DFT results

Within r2SCAN on r2SCAN+rVV10 geometries, the reaction Si-O + H2 → Si-H + H-O of one molecule with one Si-O bond in a-SiO2 with OH:Si = 1:6 (Si36O75H6 cell) (one bond chosen for product stability, 1.63 Å long, coordination 4 O at the attacked Si and 2 Si at the leaving O, angle at that O 125°) (remark: barely checked against measurements; the glass is a bond-switching model; probably about 0.2 eV too low, to judge by coupled cluster on molecules) is found to have a saddle-point energy (isolated molecule + pristine glass taken as zero) of 2.61 eV and an activation barrier ΔE‡ referenced to the molecule's most stable precursor state at the bond of 2.32 eV. The reaction Hf(OtBu)4 → Hf(OtBu)3* + OtBu* (Hf(OtBu)4 = tetrakis(tert-butoxo)hafnium) at a full inhibitor layer of butanal (bound by butanal → C4H7O* + ½ H2; 3.8 per nm²) on bare Ru(0001) slab (1.57 nm² periodic slab model) was studied in r2SCAN+rVV10 (remark: the inhibitors move aside, over an unknown barrier), where its qB(reacting Ru, TS) from Bader charge analysis equals 0.19 e, its qB(reacting Hf, TS) from Bader charge analysis equals 2.64 e and its qB(reacting O, TS) from Bader charge analysis equals -1.13 e. Within RPBE//rev-vdW-DF2, the reaction Ta((CH3)3CNH)(NH2)* → Ta((CH3)3CNH2)(NH)* on N-terminated ε-TaN(10-11) (remark: this method puts whole depositions too far uphill) is found to have a reaction energy at infinite separation of the adsorbed species of 0.21 eV. The (103) surface of Pt2Si in I4/mmm (outer planes as cut: Si/Pt/Pt/Si at depths of 0.0/0.4/1.3/1.8 Å, axes: 4.0 × 4.0 × 6.0 Å) was studied in RPBE//rev-vdW-DF2 (remark: not checked against measurements), where its work function equals 4.7 eV. As measured, Pt2Si (I4/mmm) has a work function of 5.6 eV (approximate mid-value of reported values). Within r2SCAN+rVV10//PBE0-D3(BJ), the gas-phase reaction Al(dmap)(CH3)2 → Al(CH3N(CH3)CHCH(CH3)O)(CH3) + CH4 (dmap: 1-dimethylamino-2-propoxide) (remark: the same calculation in ωB97M-V missed its lab check on main-group barriers) is found to have an Eyring activation enthalpy at 298 K (single step) of 242.7 kJ mol⁻¹. C_O in hafnium oxide (HfO2) in No. 29 (charge -1, spin 1/2, on the O site with 4 Hf at a mean 2.18 Å, about C1 symmetry, nucleus: Hf with 6 O at 2.05 to 2.26 Å and 1 C at 2.13 Å, 2.13 Å from the atom with the most spin) was studied in HSE06 (remark: the electron may be partly the host's own), where its N↑ − N↓ in the atom's Voronoi cell equals 0.004 electrons and its net p-electron spin within the atom's projector augmented-wave sphere equals 0.001 electrons. gaseous YBr3⁺ (doublet, cation of: yttrium tribromide) was studied in ωB97X-D3(BJ), where its min. Y-Br distance (centre to ligand) equals 2.491 Å, its maximum centre-to-ligand Y–Br distance equals 2.630 Å, its smallest angle between two Y–Br bonds at the same Y atom equals 67 deg and its max. bond angle Br-Y-Br equals 116 deg. Within B3LYP-D4/C-PCM, the second transition state in the aqueous cleavage of the Si-H bond of Si(OSiH3)3-H (a cluster model of silicon's native oxide) by HF with acetic acid (3 further explicit waters, etchant at 1 mol/L, its parts already together, associative path; at this point: Si-H breaks and H transfer) is found to have a Si–H distance to the leaving group of 1.824 Å and a magnitude of the imaginary wavenumber of 852 1/cm.